Calculated properties

* VNbN2 [No. 25], 2 + 2 superlattice: r²SCAN (remark: doubtful) electrical resistivity at 300 K 51 μΩ-cm
* GaZr2N [No. 194], on the lattice of Ti2GaN: r²SCAN electrical resistivity at 300 K 20 μΩ-cm
* C40 vanadium disilicide [No. 181]: r²SCAN electrical resistivity at 300 K 51 μΩ-cm [experiment: resistivity = 66.5 μΩ cm (hexagonal)]
* YScZn2 [P4/mmm]: r²SCAN electrical resistivity at 300 K 37 μΩ-cm
* SnRh3 [No. 194]: r²SCAN electrical resistivity at 300 K 32 μΩ-cm
* W3Ta2Nb [No. 10]: r²SCAN electrical resistivity at 300 K 9 μΩ-cm
* AlCuLaSi2 [No. 119]: r²SCAN electrical resistivity at 300 K 26 μΩ-cm
* MoV5N6 [No. 189]: r²SCAN electrical resistivity at 300 K 11 μΩ-cm
* Ca2Cu3Sb [R-3m], on the lattice of Ca2Pd3Sb: r²SCAN (remark: doubtful) electrical resistivity at 300 K 63 μΩ-cm
* InPt5Ge [No. 123]: r²SCAN electrical resistivity at 300 K 16 μΩ-cm
* AuY2O2 [No. 139]: PBEsol electrical resistivity at 300 K 20 μΩ-cm
* ordered Hf1.5Zr0.5CN [No. 25]: r²SCAN electrical resistivity at 300 K 12 μΩ-cm
* MoP [P-6m2], -1% biaxial strain in the (11-20) plane: PBEsol electrical resistivity at 300 K 10 μΩ-cm
* AgCu4Y [No. 216]: PBEsol electrical resistivity at 300 K 28 μΩ-cm
* V2AlC MAX phase [P63/mmc]: r²SCAN electrical resistivity at 300 K 19 μΩ-cm [experiment: resistivity = 25 μΩ cm (211 MAX phase, 300 K)]
* MoZr3Nb2N6 [P-6m2]: PBEsol electrical resistivity at 300 K 58 μΩ-cm